{"compound": "Ca8PdPt5", "space_group": "I-4", "method": "DFT (r2SCAN)", "electric field gradient Vzz at Pd [×10²¹ V/m²]": -3.43, "asymmetry parameter of the electric field gradient at Pd": 0.00, "size of the Pd NMR quadrupolar coupling CQ [MHz]": 54.7, "highest-frequency Pd NQR line [MHz]": 16.4}
{"compound": "Ca8Rh2Au3", "space_group": "Cmmm", "method": "DFT (r2SCAN)", "density of electronic states at εF [per eV per atom]": 0.36}
{"compound": "Nb2CuSn", "space_group": "P4/mmm", "method": "DFT (r2SCAN)", "imaginary part of the interband dielectric function at 3 eV": 16, "imaginary part of the interband dielectric function at 5 eV": 15}
{"compound": "Ba4InNb3O12", "space_group": "Im-3m", "method": "DFT (r2SCAN)", "real dielectric function ε1(633 nm)": 2.9, "ε2 at 633 nm": 0.13}
{"compound": "LaZn2GaGe", "space_group": "P4/nmm", "method": "DFT (r2SCAN)", "reflection dip wavelength λ_dip [nm]": 490, "reflectivity at the bottom of the spectral dip [%]": 55}
{"compound": "La2AgSi3", "space_group": "Fmmm", "method": "DFT (r2SCAN)", "ρ × λ (worst axis) [×10⁻¹⁶ Ω m²]": 44.7}
{"compound": "Y3Rh8Pt", "space_group": "R-3m", "method": "DFT (r2SCAN)", "bulk elastic modulus [GPa]": 182}
{"compound": "Mo2Pd3Pt", "space_group": "Pmm2", "method": "DFT (r2SCAN)", "ρ × λ (worst axis) [×10⁻¹⁶ Ω m²]": 16.4}
{"compound": "CoSb(PO4)2", "space_group": "P-1", "method": "r2SCAN+U", "E above hull [meV atom⁻¹]": 60, "ρ [g/cm3]": 4.12, "SOC-corrected formation energy [eV atom⁻¹]": -2.041}
{"compound": "ZrCoRuSi2", "space_group": "I-4m2", "method": "DFT (r2SCAN)", "bulk elastic modulus [GPa]": 199}
{"compound": "ZnFe2AsO4", "space_group": "C2/c", "method": "r2SCAN+U", "net magnetic moment μ [μB/atom]": 0.0}
{"compound": "AgSb", "space_group": "C2/m", "method": "DFT (r2SCAN)", "mean Bader effective charge QB of Ag [e]": 0.02, "mean Bader effective charge QB of Sb [e]": -0.02}
{"compound": "Ti2Co5GaB2", "space_group": "P4/mbm", "method": "DFT (r2SCAN)", "average atomic basin volume of titanium from Bader analysis [Å³]": 9.1, "average atomic basin volume of cobalt from Bader analysis [Å³]": 11.7, "average atomic basin volume of gallium from Bader analysis [Å³]": 12.2, "average atomic basin volume of boron from Bader analysis [Å³]": 7.8}
{"compound": "HfTa2Ga2", "space_group": "P4/mbm", "method": "DFT (r2SCAN)", "Ga 4p orbital occupancy per atom": 2.4, "gallium 4p band centre (filled states only, Fermi level at zero) [eV]": -3.04}
{"compound": "Hf2Rh5AlB2", "space_group": "P4/mbm", "method": "DFT (r2SCAN)", "real dielectric function ε1(633 nm)": 5.0, "ε2 at 633 nm": 19}
{"compound": "Ba2NiZn3Ge4", "space_group": "P-4m2", "method": "DFT (r2SCAN)", "density of electronic states at εF [per eV per atom]": 0.43}
{"compound": "Ca2CoCuN", "space_group": "P4/mmm", "method": "DFT (r2SCAN)", "electric field gradient Vzz at N [×10²¹ V/m²]": -2.57, "asymmetry parameter of the electric field gradient at N": 0.00, "size of the N NMR quadrupolar coupling CQ [MHz]": 1.27, "highest-frequency N NQR line [MHz]": 0.952}
{"compound": "MgCoPdO4", "space_group": "Imma", "method": "r2SCAN+U shifted to the HSE06 gap", "refractive index along the a axis at 589 nm": 2.65, "refractive index for 589 nm light polarised parallel to the b-axis": 2.85, "RI at 589 nm (along c)": 3.07}
{"compound": "Sc4Ti2Ge3N3", "space_group": "C2/c", "method": "DFT (r2SCAN)", "density of electronic states at εF [per eV per atom]": 0.31}
{"compound": "Cs3AuHF", "space_group": "P21/m", "method": "r2SCAN+rVV10", "b-axis hole effective mass [m_0]": 1.2, "m*h,a [m_0]": 3.2, "effective mass of holes along c* [m_0]": 34}
{"compound": "Pb2SnCl6", "space_group": "P42/mnm", "method": "r2SCAN shifted to the HSE06 gap + spin-orbit coupling", "refractive index n (λ → ∞)": 2.08, "ε∞": 4.33, "refractive index at 589 nm": 2.21, "long-wavelength birefringence": 0.002, "birefringence at 589 nm": 0.039, "direct absorption onset at α = 1 μm⁻¹ [eV]": 2.92}
{"compound": "SrCu2GaAl2", "space_group": "Cmcm", "method": "DFT (r2SCAN)", "average atomic basin volume of strontium from Bader analysis [Å³]": 19.8, "average atomic basin volume of copper from Bader analysis [Å³]": 19.7, "average atomic basin volume of gallium from Bader analysis [Å³]": 21.2, "average atomic basin volume of aluminum from Bader analysis [Å³]": 14.3}
{"compound": "Nd3NiGa10", "space_group": "Pmmm", "method": "DFT (r2SCAN)", "shortest Ga–Ga distance [Å]": 2.41, "nearest-neighbour bond length d(Ni–Ga) [Å]": 2.48, "nearest-neighbour bond length d(Nd–Ga) [Å]": 3.16}
{"compound": "Zr2Rh4Ir2B", "space_group": "I4/mmm", "method": "DFT (r2SCAN)", "Fermi-level density of states g(EF) in the presence of SOC [per eV per atom]": 0.55, "cohesive energy Ec including the spin-orbit interaction [eV atom⁻¹]": 6.57}